Computed values

1. gas-phase dissociation Sn(nBu)Cl3⁺ → Sn(nBu)Cl2 + Cl⁺: ωB97M-V//ωB97X-D3(BJ) (remark: not checked against measurements) dissociation energy (T = 0 K) 7.03 eV
2. amorphous InZnO_x (In/Zn = 5/1), In atom (bonded to 5 O; 3.77 Å from the defect) at an O vacancy (charge +2; the missing O was bonded to 4 In and 1 Zn; nearest metals Zn at 2.2 Å, In at 2.5 Å, In at 2.6 Å, In at 2.7 Å and In at 2.8 Å): HSE06 on r2SCAN geometries (remark: such values missed their lab check, which had only other elements; a learned potential made the glass) C_Q(¹¹⁵In) -325 MHz
3. amorphous Si3N4 with 4.3 NH2 and 4.3 NH per nm², etch step (*N)3Si(NH2) + H2O(g) → (*N)3Si(OH) + NH3(g) (H2O replacing NH2), at the Si that starts bonded to N at 1.73, N at 1.73, N at 1.79 and N at 1.79 Å, whose 1.73 Å bond breaks, 1.16 nm² cell: HSE06-D3(BJ)//r2SCAN+rVV10 (remark: its edge-sharing tetrahedra may be unusually reactive; one patch of a glass that a learned potential made; one site of one small amorphous model; the surface is metastable, as it has a lower form) calculated HOMO–LUMO gap of the thin slab after the step (including surface states, any gaseous product removed) 4.43 eV, top of the slab's occupied states relative to vacuum at the end of the step, with any evolved gas removed -5.32 eV, lowest unoccupied orbital energy ε_LUMO of the slab relative to E_vac (post-step, any volatile product removed) -0.88 eV
4. amorphous InGaO_x (In/Ga = 1/1), In atom (neighbours O at 2.12, 2.17, 2.18, 2.22 and 2.58 Å; nearest metal Ga at 3.30 Å; 1.95 Å from the defect) with the most spin in its sphere at an O vacancy (charge +1; the missing O was bonded to 2 In and 1 Ga; nearest metals In at 1.9 Å, In at 2.0 Å, Ga at 2.3 Å, Ga at 3.6 Å and Ga at 3.6 Å): LAK on r2SCAN geometries (remark: not checked against measurements; a learned potential made the glass; the isotropic part lacks core polarization; this form is never the stable one in HSE06) isotropic hyperfine parameter a for In-115 3440 MHz, ¹¹⁵In HFCC (smallest-magnitude principal component) 3368 MHz, ¹¹⁵In A-tensor principal value (middle by absolute value) 3372 MHz, principal hyperfine parameter A_ii of ¹¹⁵In (largest in magnitude) 3581 MHz
5. decomposition of chemisorbed or physisorbed CNH2 to surface-bound CNH and H on Ni/Si-terminated NiSi(111): harmonic transition-state theory on r2SCAN+rVV10//rev-vdW-DF2 (remark: the same calculation in rev-vdW-DF2 missed its lab check on barriers) log₁₀ of the forward rate constant k_f (s⁻¹) at 200 °C 5.9, log₁₀ of the forward rate constant k_f (s⁻¹) at 300 °C 7.2, log₁₀ of the forward rate constant k_f (s⁻¹) at 400 °C 8.1, log10 k_b (s⁻¹ per site, unit coverages) at 300 °C 3.1
6. underdense amorphous InGaZnO4 of density 4.75 g/cm³, O atom (bonded to 1 In, 1 Ga and 1 Zn at 1.87 to 2.16 Å), sample 1, generated by quenching, no defect introduced: HSE06 on r2SCAN geometries (remark: such values missed their lab check; a learned potential made the glass) ¹⁷O quadrupole coupling C_Q (eQV_zz/h) -4.54 MHz
7. the reaction SiHBr3* → SiBr3* + H* on Si-terminated NbSi2(10-12): harmonic transition-state theory on RPBE//rev-vdW-DF2 (remark: no saddle was found on the path; the reactant is unbound in this method, so this means little) log₁₀ of the forward rate constant k_f (s⁻¹) at 200 °C 13.0, log₁₀ of the forward rate constant k_f (s⁻¹) at 300 °C 13.1, log₁₀ of the forward rate constant k_f (s⁻¹) at 400 °C 13.1
8. amorphous fluorinated silicon oxide (SiOF) with 7 at.% fluorine (simulation cell Si36F8O68), reaction Si-O + HCl → Si-Cl + H-O of one molecule with one Si-O bond, site selected as typical, Si–O distance 1.62 Å, first shell of 4 O for the attacked Si and 2 Si for the leaving O, Si–O–Si = 142°: r2SCAN+rVV10 (remark: not checked against measurements; the glass is a bond-switching model) energy of the pre-reaction complex relative to the gas-phase molecule and the bare glass -0.48 eV